Calculated properties

Q: What does r2SCAN+rVV10 give for Y6PtTe5 (C2/m)?
A: The shear modulus μ is 35.3 GPa, the Young's modulus (Y) is 86.6 GPa, the Poisson's ratio (μ) is 0.23, the crystal density is 6.52 g/cm³, the hydrostatic bulk modulus is 53.1 GPa and the A^U is 0.57.

Task: estimate the r²SCAN result for SnNiNb2 (P4/mmm).
Answer: electronic density of states N(EF) with SO coupling 0.85 per eV per atom

Q: What does r²SCAN give for Zn2CuMgSr (Imm2)?
A: The interband ε2 at 0.5 eV is 85, the interband ε2 at 0.75 eV is 42, the interband ε2 at 1 eV is 27, the interband ε2 at 1.25 eV is 21, the interband ε2 at 1.5 eV is 23 and the interband ε2 at 2 eV is 6.0.

Task: estimate the r2SCAN+U result for CaCo12O19 (P63/mmc).
Answer: n(Co 3d) per atom summed over filled states 7.1, DOS-weighted average of E − E_VBM over occupied Co 3d states -2.65 eV, n(O 2p) per atom summed over filled states 5.0 and DOS-weighted average of E − E_VBM over occupied O 2p states -3.73 eV

Task: estimate the r²SCAN result for ZnAg2Mg (Fm-3m).
Answer: bare conduction-electron plasma energy Ep 8.94 eV, position of the lowest plasmon resonance 7.87 eV, −ε′/ε″ (633 nm) 4.6, solar absorptance at zero transmittance 18 %, daylight transmittance of a 10 nm film 54 % and average imaginary part of the interband relative permittivity (800–2500 nm) 7.4

Q: What does r²SCAN give for RuOF2 (P21/c)?
A: The elastic modulus c11 is 100 GPa, the elastic modulus c12 is 30.7 GPa, the elastic modulus c13 is 49.7 GPa, the elastic modulus c22 is 64.9 GPa, the elastic modulus c23 is 49.2 GPa and the elastic modulus c33 is 135 GPa.

Q: What does r2SCAN+rVV10 give for CaLi2Rb2Br6 (C2/m)?
A: The density of states effective mass for electrons is 0.39 m_e, the effective density of states in the conduction band at 300 K is 6e+18 per cm³, the energy difference between the first and second conduction bands is 0.96 eV, the hole effective mass mh* is 2.3 m_e, the hole DOS mass mdh is 4.3 m_e and the valence band effective density of states Nv at 300 K is 2.2e+20 per cm³.

Task: estimate the r2SCAN+rVV10 result for Cr(C3H6O)2(SCN)2 (P-1).
Answer: density of states effective mass for electrons 4.2 m_e, effective density of states in the conduction band at 300 K 2.1e+20 per cm³, energy of the next same-spin conduction band above the lowest conduction band 0.12 eV, hole effective mass mh* 5.3 m_e, hole DOS mass mdh 9.0 m_e and valence band effective density of states Nv at 300 K 6.8e+20 per cm³

Q: What does r²SCAN give for CuPd4V (Pmmm)?
A: The bulk resistivity times mean free path along the axis where the product is largest is 18.7 ×10⁻¹⁶ Ω m².

Q: What does r²SCAN give for Zn10MgCa (Pmmm)?
A: The interband ε2 at 3 eV is 14 and the interband ε2 at 5 eV is 3.5.

Task: estimate the r²SCAN result for Cr2MnAg3Se6 (C2/m).
Answer: K0 74 GPa

Task: estimate the r²SCAN result for ScMg2BiO6 (R3).
Answer: elastic modulus c15 1.6 GPa

Q: What does r²SCAN give for Cu2FeInSe4 (I-42m)?
A: The me* in the ab plane is 1.3 m_e and the conduction-band effective mass along c is 5.2 m_e.

Task: estimate the HSE result for Bi2PdBa4Sb2 (C2/m).
Answer: theoretical band gap Eg 0.46 eV

Q: What does r2SCAN+rVV10 give for VAg2RbS4 (Ama2)?
A: The average Bader charge of Rb is 0.87 e, the average Bader charge of Ag is 0.39 e, the average Bader charge of V is 1.56 e and the average Bader charge of S is -0.80 e.

Task: estimate the HSE result for BiAg2RbBr6 (R3).
Answer: theoretical smallest valence-to-conduction band separation at the same k-point 3.18 eV, theoretical band gap including spin-orbit coupling 2.39 eV and theoretical smallest same-k valence-to-conduction gap with SOC 2.41 eV

Q: What does r2SCAN+rVV10 give for CeSr2I6 (C2/m)?
A: The average Bader charge of Sr is 1.52 e, the average Bader charge of Ce is 1.54 e and the average Bader charge of I is -0.76 e.

Task: estimate the r²SCAN result for InNbTi3 (Cmcm).
Answer: n(In 5p) per atom summed over filled states 2.6 and occupied In 5p band centre relative to EF -2.69 eV

Measurements on Fe0.7Ni0.3 (alloy) find a saturation moment per atom of 2.272 μB (2 K, mean moment, mainly bcc with minor fcc before annealing).
Task: estimate the r2SCAN+SOC result for Ni3Fe7 (C2/m).
Answer: magnetocrystalline anisotropy K 0.56 MJ/m³, E_MCA 0.040 meV per magnetic atom, magnetocrystalline anisotropy field μ₀H_A 0.63 T, hardness parameter κ 0.38, upper bound on (BH)_max 801 kJ/m³ and spin magnetisation 2.22 T

Q: What does r2SCAN+U give for NiMg14SrO16 (Pmmm)?
A: The electron m* (∥ a) is 21 m_e.

Task: estimate the r²SCAN result for Ag2Ca6P (P21/c).
Answer: unscreened plasma frequency 2.25 eV, vF,rms 3.75 ×10⁵ m/s, ρ·λ 38.6 ×10⁻¹⁶ Ω m², minimum plasma frequency 2.03 eV, largest principal plasma frequency 2.36 eV and ρ × λ (best axis) 35.1 ×10⁻¹⁶ Ω m²

Task: estimate the r2SCAN+rVV10 result for CrB6H16 (P-1).
Answer: μ_0M_s 0.25 T

Q: What does HSE give for Cr2(PO4)3 (R-3c)?
A: The largest absolute integrated magnetization in any Cr atomic sphere is 1.63 μ_B and the largest absolute integrated magnetization in any O atomic sphere is 0.21 μ_B.

Task: estimate the r2SCAN+rVV10 result for C12H18O4 (P-1).
Answer: V/N 8.1 Å^3/atom